- K5TaO4Cl2 [Amm2]: DFT-HSE06 calculated lowest direct bandgap 5.31 eV, calculated band gap in the presence of spin-orbit coupling 5.27 eV, calculated smallest direct gap including spin–orbit coupling (SOC) 5.31 eV
- Cs2TlBi [P21/m]: r2SCAN+rVV10 calculated E<sub>g</sub> 0.49 eV
- La2RhPd3Ge4 [P-4m2]: DFT-r2SCAN electric field gradient (EFG) V<sub>zz</sub> at lanthanum nuclei 2.59 ×10²¹ V/m², EFG asymmetry (La) 0.65, absolute value of the nuclear quadrupole coupling constant of lanthanum 12.9 MHz, frequency of the uppermost La NQR line 2.64 MHz, electric field gradient (EFG) V<sub>zz</sub> at rhodium nuclei -2.63 ×10²¹ V/m², EFG asymmetry (Rh) 0.00
- double perovskite TaGaCa<sub>2</sub>O<sub>6</sub>: DFT-r2SCAN absolute value of the nuclear quadrupole coupling constant of gallium 2.54 MHz, frequency of the uppermost Ga NQR line 1.29 MHz, electric field gradient (EFG) V<sub>zz</sub> at tantalum nuclei -3.08 ×10²¹ V/m², EFG asymmetry (Ta) 0.79, absolute value of the nuclear quadrupole coupling constant of tantalum 236 MHz, frequency of the uppermost Ta NQR line 47.1 MHz
- InCd<sub>2</sub>BiO<sub>6</sub> [R3]: r2SCAN shifted to the HSE06 gap long-wavelength refractive index 2.20, high-frequency relative permittivity 4.82, n at 589 nm 2.41, birefringence in the long-wavelength limit 0.048, birefringence at 589 nm 0.005, photon energy at which the direct absorption coefficient reaches 1 μm⁻¹ 2.20 eV
- C<sub>14</sub>H<sub>16</sub>O [P-1]: r2SCAN+rVV10 CBM effective mass 5.30 m_0
- SnGa<sub>12</sub>Mg<sub>6</sub> [R-3]: DFT-r2SCAN real part of the dielectric constant at a wavelength of 633 nm -30, optical dielectric constant (imaginary part, 633 nm) 31
- Bi<sub>4</sub>Pd<sub>15</sub>Y [P4/mmm]: DFT-r2SCAN R at λ = 450 nm 60 %, R at λ = 550 nm 63 %, R at λ = 633 nm 65 %, R at λ = 650 nm 65 %
- Co<sub>2</sub>Se<sub>3</sub>S [C2/m]: r2SCAN+rVV10 L* 75, CIE a* 2, CIE b* -1, C* value in CIELAB color space 2
- TiZr<sub>5</sub> [P-62m]: DFT-r2SCAN stiffness matrix element C<sub>11</sub> 150 GPa, stiffness matrix element C<sub>12</sub> 68.4 GPa, stiffness matrix element C<sub>13</sub> 66.9 GPa, stiffness matrix element C<sub>33</sub> 172 GPa, stiffness matrix element C<sub>44</sub> 39.3 GPa
- NiFrBr<sub>3</sub> [P6<sub>3</sub>/mmc]: r2SCAN+U+rVV10 mean Bader effective charge Q<sub>B</sub> of Fr 0.87 e, mean Bader effective charge Q<sub>B</sub> of Ni 1.02 e, mean Bader effective charge Q<sub>B</sub> of Br -0.63 e
- Mg<sub>3</sub>Cs<sub>2</sub>GeAs<sub>4</sub> [C222]: r2SCAN+rVV10 valence-band separation E<sub>v1</sub> − E<sub>v2</sub> 0.00 eV
- In4Ge [C2/m]: DFT-r2SCAN stiffness matrix element C<sub>11</sub> 56.9 GPa, stiffness matrix element C<sub>12</sub> 43.8 GPa, stiffness matrix element C<sub>13</sub> 29.8 GPa, stiffness matrix element C<sub>22</sub> 51.7 GPa, stiffness matrix element C<sub>23</sub> 32.6 GPa, stiffness matrix element C<sub>33</sub> 72.7 GPa
- LaRh5P2 [Immm]: DFT-r2SCAN B<sub>0</sub> 190 GPa
- Na<sub>3</sub>GdC<sub>3</sub>O<sub>9</sub> [Ama2]: DFT-r2SCAN magnetization M 0.44 μB/atom
- ZnSbF5 [Cc]: DFT-r2SCAN number of electrons in occupied 3d states per Zn atom 9.9, mean energy of the filled zinc 3d states measured from the valence band edge -4.06 eV, number of electrons in occupied 5s states per Sb atom 1.6, mean energy of the filled antimony 5s states measured from the valence band edge -5.05 eV, number of electrons in occupied 5p states per Sb atom 1.1, mean energy of the filled antimony 5p states measured from the valence band edge -3.91 eV